DFT results

Task: estimate the LDA (VWN) result for rock-salt LaSb [Fm-3m] (at 0.5 GPa).
Answer: density of states within about 0.2 eV of the Fermi level 0.141 states/eV per atom

Task: estimate the PBE result for Zr3CN [R3c, #161] (biaxially strained by +1% in the (10-10) plane).
Answer: density of states within about 0.2 eV of the Fermi level 0.774 states/eV per atom, energy relative to the unstrained cell 2.854 meV/atom and mean in-plane stress, positive in tension 3.061 GPa

Task: estimate the LDA result for W2MoGeSi5 [Fmm2, #42] (biaxially strained by +0.8% in the (001) plane) (remark: doubtful).
Answer: density of states within about 0.2 eV of the Fermi level 0.092 states/eV per atom

Task: estimate the r²SCAN+rVV10 result for TaNbN2 [P-3m1].
Answer: density of states within about 0.2 eV of the Fermi level 0.476 states/eV per atom

Task: estimate the revTPSS result for ZrTiV2Si4 [Pmm2, #25].
Answer: density of states within about 0.2 eV of the Fermi level 0.563 states/eV per atom

Q: What does PBEsol give for kotulskite (PdTe) [P63/mmc]?
A: The density of states within about 0.2 eV of the Fermi level is 0.475 states/eV per atom and the mean Fermi velocity is 6.014 10⁵ m/s.

Q: What does PBE give for Co6Zn2BN [P4/mmm, #123]?
A: The density of states within about 0.2 eV of the Fermi level is 0.916 states/eV per atom and the spin polarisation near the Fermi level is -32.59 %.

Q: What does GFN1-xTB (tight binding) give for α-TiO [C2/m] (remark: doubtful: it relaxed to a cell whose proportions differ from the given one's by over 8%)?
A: The density of states within about 0.2 eV of the Fermi level is 1.278 states/eV per atom.

Q: What does r2SCAN give for MoRu2Ir2Al4 [P3m1, #156]?
A: The density of states within about 0.2 eV of the Fermi level is 0.702 states/eV per atom.

Q: What does LDA give for B11 TiCu?
A: The density of states within about 0.2 eV of the Fermi level is 0.575 states/eV per atom and the mean Fermi velocity is 4.040 10⁵ m/s.

Task: estimate the PBE result for CaMnSe3 [I4/m, #87] (biaxially strained by +0.75% in the (110) plane) (remark: not the ground state; doubtful: the cell's symmetry or starting geometry may have kept it from a lower structure).
Answer: density of states within about 0.2 eV of the Fermi level 0.330 states/eV per atom, largest spin moment on one atom 2.996 μB and energy relative to the unstrained cell 0.752 meV/atom

Task: estimate the PBEsol result for ZnPtAs2 [R3m].
Answer: density of states within about 0.2 eV of the Fermi level 0.532 states/eV per atom and mean Fermi velocity 5.710 10⁵ m/s